Computed values

reaction Mo(CH2CHCH2)Cp(CO)2* → MoCp(CO)2* + CH2CHCH2* on Mo(321) precovered with 10.8 NH per nm², surface cell area 1.67 nm² / harmonic transition-state theory on optB88-vdW//rev-vdW-DF2 (remark: the same calculation in rev-vdW-DF2 missed its lab check on clean surfaces' barriers; only an estimate, as no saddle converged; may be too fast, as any rise to the separated fragments isn't counted) / log10(reaction probability per collision from the gas) at 300 °C, site blocking by the layer ignored -8.6
HI* dissociation into H* and I* on CO-covered Ir(111) (CO coverage 7.8 nm⁻²), surface cell area 1.03 nm² / harmonic transition-state theory on rev-vdW-DF2 (remark: this method missed its lab check on clean surfaces' barriers; the layer rearranges into a higher form than its reference, and a lower one may exist; any barrier to entering the layer is left out; the saddle is mainly another motion than the bond's breaking) / log10(reaction probability per collision from the gas) at 300 °C, site blocking by the layer ignored -0.2
surface reaction (CH3)2NNH2_ads → CH3N(CH2)NH2_ads + H_ads on Rh(111) with 9.9 × 10¹⁴ cm⁻² of preadsorbed F, surface cell area 1.01 nm² / harmonic transition-state theory on RPBE//rev-vdW-DF2 (remark: any barrier to entering the layer is left out; may be too fast, as any rise to the separated fragments isn't counted) / log10(reaction probability per collision from the gas) at 300 °C, site blocking by the layer ignored 0.0
reaction Ru(C2H5)Cp(CO)2* → RuCp(CO)2* + C2H5* on Ru(0001) precovered with 3.1 C2H5 per nm², surface cell area 1.59 nm² / harmonic transition-state theory on optB88-vdW//rev-vdW-DF2 (remark: the same calculation in rev-vdW-DF2 missed its lab check on clean surfaces' barriers; the barrier may be too high, as the path starts above the reactants' lowest state; any barrier to entering the layer is left out; may be too fast, as any rise to the separated fragments isn't counted) / log10(reaction probability per collision from the gas) at 300 °C, site blocking by the layer ignored 0.0